Calculated properties

Hf substituting for Si complexed with an O vacancy defect in low quartz (silica) (charge -1, spin 1/2, about C1 symmetry, nucleus: Si with 4 O at 1.58 to 1.63 Å, 3.23 Å from the atom with the most spin) was studied in HSE06 hybrid DFT (remark: a lower, rearranged state exists), where its net spin within the atom's Voronoi cell equals 0.009 electrons, its local s-channel spin population (PAW-sphere projection) equals 0.001 electrons, its PAW-sphere p spin population of the atom equals 0.002 electrons and its atomic d spin population ρd (PAW sphere) equals 0.001 electrons.

Zn on Si's site next to interstitial C in diamond cubic Si (Fd-3m) (charge -1, spin 1/2, about C2v symmetry, nucleus: Si with 4 Si at 2.37 to 2.46 Å, 3.84 Å from the atom with the most spin, mean of 2 alike) was studied in PBEsol on HSE06 geometries (remark: a lower, rearranged state exists), where its net spin within the atom's Voronoi cell equals 0.004 electrons.

Ti substituting for Si complexed with a Si vacancy defect in 4H-silicon carbide (P6_3mc) (4H polytype, charge -2, spin 1, on the hexagonal site of Si and the quasi-cubic site of Si, about Cs symmetry, nucleus: Si with 4 C at 1.84 to 1.91 Å, 3.65 Å from the atom with the most spin) was studied in r²SCAN on HSE06 geometries, where its net spin within the atom's Voronoi cell equals 0.000 electrons.

Within HSE06 hybrid DFT, N substituting for O in o-hafnium oxide (Pca2_1) (charge +2, spin 1/2, on the O site with 3 Hf at a mean 2.10 Å, about C1 symmetry, nucleus: Hf with 7 O at 2.08 to 2.28 Å, 3.08 Å from the atom with the most spin) (remark: the electron may be partly the host's own) is found to have a net spin within the atom's Voronoi cell of 0.008 electrons, a local s-channel spin population (PAW-sphere projection) of 0.001 electrons, a PAW-sphere p spin population of the atom of 0.001 electrons and an atomic d spin population ρd (PAW sphere) of 0.006 electrons.

Within PBEsol on HSE06 geometries, an oxygen divacancy in zircon-type hafnium silicate (charge -3, spin 1/2, about C1 symmetry, nucleus: Si with 4 O at 1.59 to 1.64 Å, 3.21 Å from the atom with the most spin) is found to have a net spin within the atom's Voronoi cell of 0.006 electrons.

Within HSE06 hybrid DFT, Al substituting for Sn in rutile tin dioxide (P4_2/mnm) (charge 0, spin 1/2, about C2v symmetry, nucleus: Sn with 6 O at 2.06 to 2.09 Å, 4.86 Å from the atom with the most spin, mean of 4 alike) is found to have a net spin within the atom's Voronoi cell of 0.000 electrons.

As substituting for N in β-silicon nitride (charge -3, spin 1/2, on the N site with 3 Si at a mean 1.74 Å, about C1 symmetry, nucleus: Si with 4 N at 1.71 to 1.75 Å, 3.44 Å from the atom with the most spin) was studied in r²SCAN on HSE06 geometries (remark: this charge is never the stable one), where its net spin within the atom's Voronoi cell equals 0.007 electrons.

Within r²SCAN on HSE06 geometries, Cl substituting for O in baddeleyite (zirconia) (charge 0, spin 1/2, on the O site with 3 Zr at a mean 2.09 Å, about C1 symmetry, nucleus: Zr with 7 O at 2.03 to 2.32 Å, 4.02 Å from the atom with the most spin) is found to have a net spin within the atom's Voronoi cell of 0.029 electrons.